First-principles data

r²SCAN predicts that B substituting for Ge (site 1 of 3) in CaGe2O5 [P-1] (1 in 8) has a calculated widest DOS gap near the Fermi level EF of 2.392 eV and a calculated HOMO-LUMO energy gap ΔEHL of 0.976 eV.
HSE gives neutral Li_Zn in LiZn₂GaO₄ [I-42m] (32-atom cell) a calculated widest DOS gap near the Fermi level EF of 3.449 eV, a calculated HOMO-LUMO energy gap ΔEHL of 0.000 eV, a cell spin magnetic moment of 1 μB and a largest local magnetic moment (spin contribution) of 0.185 μB.
DD-RSH-CAM gives Hf_Lu in LuF₃ [Pm-3m] (1 in 8) (remark: doubtful: the moment doesn't fit the electron count, so bands are partly filled on this k-mesh) a calculated widest DOS gap near the Fermi level EF of 12.82 eV, a calculated HOMO-LUMO energy gap ΔEHL of 0.000 eV, a cell spin magnetic moment of 0.750 μB and a largest local magnetic moment (spin contribution) of 0.331 μB.
r²SCAN predicts that a neutral Zn vacancy (site 3 of 6) in CdZn6Se7 [R3m] (42-atom cell) has a calculated widest DOS gap near the Fermi level EF of 1.406 eV and a calculated HOMO-LUMO energy gap ΔEHL of 0.000 eV.
BLYP predicts that neutral Coᵢ in PbCo₂F₆ [P-31m] (27-atom cell) (remark: doubtful) has a calculated widest DOS gap near the Fermi level EF of 0.470 eV.
r²SCAN+D3(BJ) predicts that Se_S (site 1 of 7) in Cd₄Zn₃S₇ [Imm2] (7.14% Se) has a calculated widest DOS gap near the Fermi level EF of 1.776 eV and a calculated HOMO-LUMO energy gap ΔEHL of 1.776 eV.
r²SCAN gives H_O in B3 ZnO (25% H) a calculated widest DOS gap near the Fermi level EF of 2.510 eV and a calculated HOMO-LUMO energy gap ΔEHL of 0.000 eV. In the lab, undoped ZnO (zinc blende, F-43m) shows a band gap of 3.27 eV.
HSE gives Hg2Zn2S3Te [Pm] a calculated widest DOS gap near the Fermi level EF of 0.206 eV and a calculated HOMO-LUMO energy gap ΔEHL of 0.206 eV.